At the r²SCAN level, Pb$_{6}$S$_{5}$Se [P-3m1, trigonal] shows a K$_{0}$ of 57 GPa. According to PBE, Cd$_{2}$Zn$_{3}$Se$_{4}$Te [Imm2, orthorhombic] (biaxial ε$_{∥}$ = +1.5%, (001) plane) has a lattice constant a of 4.292 angstrom, a lattice constant b of 4.312 angstrom, a length of lattice vector c of 29.64 angstrom, a ρ$_{calc}$ of 5.232 g/cm^3, a mean nearest-neighbour (NN) spacing of 2.585 angstrom and a minimum first-shell distance around Cd of 2.677 angstrom. According to AM05, TiO$_{2}$ [P4$_{2}$/nmc, tetragonal] has a heat of formation of -3.04 eV atom⁻¹. In experiments on TiO2 (phase not stated), the formation enthalpy is -944.7 kJ/mol (298 K). According to SevenNet-0 (machine-learned potential), Ba$_{2}$PbHfO$_{6}$ [P4/mmm, tetragonal] has a volume per atom of 15.6 A^3/atom. At the PBEsol level, MgSiO$_{3}$ [Imm2, orthorhombic] (input structure: Imm2) shows a lattice constant a of 2.803 angstrom, a lattice constant b of 10.56 angstrom, a length of lattice vector c of 5.845 angstrom, a ρ$_{calc}$ of 3.852 g/cm^3, a mean nearest-neighbour (NN) spacing of 1.815 angstrom and a shortest distance between magnesium and a neighbouring atom of 1.992 angstrom. Experiment gives MgSiO3 (enstatite, Pbca) a density of 3.194 g/cm³ (at STP). At the LDA level, RuNi3Sn4 [R3] shows a heat of formation of -0.13 eV atom⁻¹. According to PBEsol, Ti3PtSi4 [Pm] (+2% biaxial strain in the (001) plane, other dimensions held) (remark: doubtful) has an E$_{strain}$ of 12.40 meV atom⁻¹. According to PET-MAD-S 1.6 (machine-learned potential), In$_{2}$AlAs$_{2}$Sb [P3m1, trigonal] (at 3 GPa) has a volume per atom of 27.2 A^3/atom. At the PBEsol level, delta′-NbN (remark: without LO-TO splitting) shows an ω$_{max}$(Γ) of 661 cm⁻¹. According to LDA, a nanosheet of W$_{2}$SSe$_{3}$ has a theoretical minimum direct band gap of 1.563 eV. At the PBE+U level, Li$_{2}$TaAsO$_{6}$ [R-3, rhombohedral] (lattice fixed to that of Li$_{2}$TaNbO$_{6}$) shows a theoretical minimum direct band gap of 2.589 eV. According to PET-OMAD-S (machine-learned potential), Ag$_{2}$Sn [R-3m, rhombohedral] has a heat of formation of 0.07 eV atom⁻¹. According to PW91, Al$_{3}$BSb$_{2}$As$_{2}$ [Pmm2, orthorhombic] has a theoretical band gap of 0.00 eV. According to CHGNet 0.3.0 (machine-learned potential), a nanosheet of Mo$_{2}$Se$_{2}$TeS (remark: without LO-TO splitting) has an ω$_{max}$(Γ) of 268 cm⁻¹. According to PBE, RbAgO [I4/mmm, tetragonal] (initial structure: I-4) has a total energy with respect to the I4/mmm structure of 0.00 meV atom⁻¹. At the PBEsol level, an isolated sheet of NbWTe4 (+1.5% uniaxial strain in its plane, at right angles to a shortest lattice vector) shows a lattice constant a of 3.510 angstrom, a lattice constant b of 6.204 angstrom, a mean nearest-neighbour (NN) spacing of 2.729 angstrom, a z$_{max}$ − z$_{min}$ of the atomic positions of 3.820 angstrom, a minimum first-shell distance around W of 2.715 angstrom and a maximum distance from W to its first-shell neighbors of 2.732 angstrom. At the PBE level, Pt2MnGa [Fm-3m] shows a magnetic moment per atom of 1.02 μB per atom. According to LDA, Mn$_{3}$Pt [P6$_{3}$/mmc, hexagonal] (+1.5% strain applied along the [1-100] axis) has a lattice constant a of 5.167 angstrom, a length of lattice vector c of 3.952 angstrom, a ρ$_{calc}$ of 13.21 g/cm^3, a mean nearest-neighbour (NN) spacing of 2.382 angstrom, a minimum first-shell distance around Mn of 2.324 angstrom and a maximum distance from Mn to its first-shell neighbors of 2.839 angstrom. At the PBE level, Cr$_{2}$PI [Pmn2$_{1}$, orthorhombic] shows a magnetic moment per atom of 0.00 μB per atom. According to PET-MAD-S 1.6 (machine-learned potential), TaVN [P4/nmm] has a heat of formation of -1.01 eV atom⁻¹. At the MACE-MPA-0 (machine-learned potential) level, PbCaHf2O6 [P4/mmm] shows a minimum optical phonon frequency ω$_{min}$ at the Γ point (imaginary modes negative) of -183.1 cm⁻¹. At the PET-OMat-S (machine-learned potential) level, MnNiInSn [F-43m, cubic] shows a heat of formation of 0.31 eV atom⁻¹. At the PBEsol level, In$_{4}$Te$_{2}$SeS [Fmm2, orthorhombic] (biaxial ε$_{∥}$ = -1%, (010) plane) shows a volume per atom of 27.7 A^3/atom. At the PET-OMAD-S (machine-learned potential) level, Zr4AlN3 [P63/mmc] (at 10 GPa) shows a volume per atom of 13.2 A^3/atom.